Simulation summary

Compound  Symmetry  Case  Theory  Remark  Lattice thermal conductivity (LTC) at T = 200 K [W/m·K]  Lattice thermal conductivity (LTC) at T = 400 K [W/m·K]  Lattice thermal conductivity (LTC) at T = 600 K [W/m·K]
MgO  Fm-3m  Pb on Mg's site, neutral, 1e20 defects/cm³  r²SCAN + T-matrix and Boltzmann transport  this method missed its lab check  44.8  27.0  18.6
zinc-blende AlP  #216  Si<sub>P</sub>, charge -1, no free-carrier scattering, 1e20 defects/cm³  HSE06 (partly with r²SCAN force constants) + T-matrix and Boltzmann transport  the same calculation in r2SCAN missed its lab check on dopants that give free carriers; the defect's scattering is probably a little low; the change in the bonds probably reaches beyond the atoms calculated  151  64.6  40.8
zinc-blende GeSi  -  Ca<sub>Si</sub>, ordered model, charge -2, Ca relaxed off the site, no free-carrier scattering, 1e20 defects/cm³  r²SCAN + T-matrix and Boltzmann transport  this method missed its lab check on dopants that give free carriers; the real, disordered material conducts heat much less well  43.6  26.6  20.6
4H-SiC  P63mc  Ta on C's site, 4H polytype, quasi-cubic (k) C site, charge +1, Ta relaxed off the site, no free-carrier scattering, 1e20 defects/cm³, averaged over directions  PBEsol (partly with r²SCAN force constants) + T-matrix and Boltzmann transport  the same calculation in r2SCAN missed its lab check on dopants that give free carriers; the defect's scattering is probably a little low; from a small supercell, whose images affect the defect strongly  130  78.2  60.1
α-Ge  -  O<sub>Ge</sub>, charge -2, O relaxed off the site, like an interstitial beside a vacancy, no free-carrier scattering, 1e20 defects/cm³  PBEsol (partly with r²SCAN force constants) + T-matrix and Boltzmann transport  the same calculation in r2SCAN missed its lab check on dopants that give free carriers; rough, as its electronic state depends on the k-points; the host's gap nearly or wholly closes in this functional; rough, as it relaxed to another structure than r2SCAN's; that move may be an artifact of one k-point; rough, as its distortion may be an artifact of one k-point  22.3  14.5  10.8
zinc-blende GaAs  F-43m  Sb on Ga's site, neutral, 1e20 defects/cm³  r²SCAN + T-matrix and Boltzmann transport  this method missed its lab check; rough, as its electronic state depends on the k-points  20.4  12.9  9.39
AlN  -  Bi substitutional on Al, neutral, 1e20 defects/cm³, averaged over directions  HSE06 (partly with r²SCAN force constants) + T-matrix and Boltzmann transport  the same calculation in r2SCAN missed its lab check  112  81.8  63.1
zinc-blende GaP  -  Al<sub>Ga</sub>, neutral, 1e20 defects/cm³  PBEsol (partly with r²SCAN force constants) + T-matrix and Boltzmann transport  the same calculation in r2SCAN missed its lab check  108  51.8  32.6